DFT results

Task: estimate the HSE12s result for a neutral Ti-site vacancy (V_Ti) in TiTe2 [R-3m] (36 atoms/cell).
Answer: electronic DOS in a window of about ±0.4 eV centered on the Fermi energy 0.280 states/eV per atom

Q: What does SCAN give for neutral interstitial Rh (Rh_i) in CoRhSrO6 [P312] (27 atoms/cell) (remark: doubtful: the average over energy may be far from the value at the Fermi level itself, and can even change the other way)?
A: The electronic DOS in a window of about ±0.4 eV centered on the Fermi energy is 0.481 states/eV per atom and the spin polarization near E_F is -29.72 %.

Q: What does DD-r2SCANH+SOC give for substitutional Br on the F site (Br_F) in ZnPdF4 [I-4] (1-in-16 replacement)?
A: The computed maximum bandgap in the neighbourhood of the Fermi energy is 6.194 eV and the computed energy gap between occupied and unoccupied states is 6.194 eV.

Q: What does DFT-r2SCAN give for Ni2CoMo3Si3(010) [Imm2] (d_slab = 6.1 Å)?
A: The surface energy per unit area is 1.98 J/m2.

Q: What does DFT-r2SCAN give for Ba2Li4AsP3 [Amm2]?
A: The direction-averaged hole mass m_h (harmonic mean) is 0.449 m_0, the Hill-averaged shear modulus G_H is 40.05 GPa, the Hill Young's modulus E_H is 92.67 GPa, the maximum phonon frequency at Γ (simulation cell) is 398.1 cm^-1, the E_mix (ref. Li2BaAs2 and Li2BaP2, both I4/mmm) is 4.669 meV atom⁻¹ and the ν_VRH is 0.157.

Q: What does DFT-PBEsol give for substitutional N on the Si site (N_Si) in BaSi2 [P4332] (1-in-32 replacement)?
A: The substitution energy is 1.32 eV.

Task: estimate the DFT-HSE06 result for K2HgSnSe4 [I-42m].
Answer: E_f -0.83 eV atom⁻¹

Task: estimate the DFT-PBEsol result for substitutional Ge on the Al site (Ge_Al) (4-fold site) in theta-Al2O3 (1-in-24 replacement).
Answer: substitution energy 5.62 eV

Q: What does DFT-HSE06 give for Mg2CoSn [P63/mmc] (remark: doubtful: it includes the strain energy of another functional's geometry)?
A: The E_f is 0.05 eV atom⁻¹.

Task: estimate the DFT-PBEsol result for a neutral Ti-site vacancy (V_Ti) (8-fold site) in Ru2TaTi3 [P4/mmm] (24-atom host supercell, chemical potentials taken from the elemental phases).
Answer: formation enthalpy 4.16 eV

Q: What does DFT-r2SCAN give for a neutral Sr vacancy in SrAgO2 [P4/mmm] (32-atom cell)?
A: The electronic DOS in a window of about ±0.4 eV centered on the Fermi energy is 0.249 states/eV per atom.

Q: What does DFT-HSE06 give for BaO3(010) [Aea2] (d_slab = 7.1 Å)?
A: The computed VBM–CBM gap is 4.32 eV.

Q: What does N12-SX give for Cd2OTe(110) [I-42d] (d_slab = 4.1 Å)?
A: The computed VBM–CBM gap is 2.88 eV.

Task: estimate the MACE-MPA-0 (machine-learned potential) result for Ba2AlSiP [P21/m].
Answer: average volume per atom 32.7 Å^3/atom

Q: What does DFT (LDA) give for substitutional As on the P site (As_P) in AgScP2O7 [C2] (1-in-6 replacement) (remark: doubtful: it includes the strain energy of another functional's geometry)?
A: The substitution energy is 4.39 eV.

Task: estimate the vdW-DF result for CoAl7Pd4 [Fd-3m] (dopants far apart).
Answer: electronic DOS in a window of about ±0.4 eV centered on the Fermi energy 0.569 states/eV per atom, spin polarization near E_F -34.44 %, total spin moment m_s of the cell 2.533 μ_B and maximum atom-resolved spin moment 1.472 μ_B

Task: estimate the DFT-r2SCAN result for Ti2Co3Al [Cmmm].
Answer: electronic DOS in a window of about ±0.4 eV centered on the Fermi energy 0.351 states/eV per atom, spin polarization near E_F 81.81 % and maximum atom-resolved spin moment 1.161 μ_B

Task: estimate the DFT-r2SCAN result for a neutral Ga-site vacancy (V_Ga) (next to 4 As) in Ga8P3As3Sb2 [Amm2] (32-atom host supercell, chemical potentials taken from the elemental phases) (remark: doubtful).
Answer: formation enthalpy 3.40 eV

Q: What does DFT-HSE06 give for Zn2HgS2Se(11-20) [R3m] (d_slab = 5.9 Å)?
A: The computed VBM–CBM gap is 2.67 eV.

Task: estimate the DFT-PBEsol result for InKGe2O6(001) [C2/c] (d_slab = 5.4 Å).
Answer: surface energy per unit area 0.93 J/m2

Q: What does SG4 give for Au5Sc(10-10) [P-62m] (d_slab = 4.3 Å) (remark: doubtful: it includes the strain energy of another functional's geometry)?
A: The surface energy per unit area is 1.35 J/m2.

Task: estimate the DFT-HSE06 result for Ga substituting for B in AlB2-type VB2 [P6/mmm] (1 in 16).
Answer: substitution energy 4.65 eV

Q: What does r2SCAN+D3(BJ)-ATM give for substitutional Ge on the Sn site (Ge_Sn) in SnIn2Rh2 [P4/mbm] (1-in-6 replacement)?
A: The substitution energy is 0.21 eV.

Q: What does HSE06+D3(BJ) give for substitutional Na on the Ta site (Na_Ta) (site 2 of 2) in 4Hb-TaS2 [P63/mmc] (1-in-12 replacement)?
A: The substitution energy is 3.78 eV.

Q: What does PET-MAD-S 1.6 (machine-learned potential) give for Nb3Ta3B8 [P-1]?
A: The S-wave velocity of the polycrystalline material is 4.326 km s⁻¹ and the Debye characteristic temperature from elastic data is 649.3 K.

Task: estimate the optPBE-vdW result for CoSrN2 [Cmce].
Answer: average volume per atom 14.2 Å^3/atom

Task: estimate the DFT-HSE06 result for HfPbO3(11-20) [R-3] (d_slab = 11.3 Å).
Answer: ionisation energy 6.62 eV

Q: What does BLYP give for CuPd5Au6In4 [Fmmm] (remark: doubtful)?
A: The electronic DOS in a window of about ±0.4 eV centered on the Fermi energy is 0.356 states/eV per atom.

Task: estimate the DFT-r2SCAN result for substitutional Ta on the Ti site (Ta_Ti) in AlPtCoTi [I-4m2] (1-in-8 replacement) (remark: doubtful: the average over energy may be far from the value at the Fermi level itself, and can even change the other way).
Answer: electronic DOS in a window of about ±0.4 eV centered on the Fermi energy 0.672 states/eV per atom

Q: What does PET-OMat-S (machine-learned potential) give for TiK2Br4I2(001) [C2/m] (d_slab = 6.2 Å)?
A: The surface energy per unit area is 0.03 J/m2.

Q: What does DFT (LDA) give for wolframite-type TaGaO4 [P2/c] (remark: doubtful: it includes the strain energy of another functional's geometry)?
A: The E_f is -2.87 eV atom⁻¹.

Q: What does N12 give for substitutional Pt on the Au site (Pt_Au) (next to 6 Au and 8 La) in Au3La2 [I4/mmm] (1-in-15 replacement)?
A: The electronic DOS in a window of about ±0.4 eV centered on the Fermi energy is 0.724 states/eV per atom.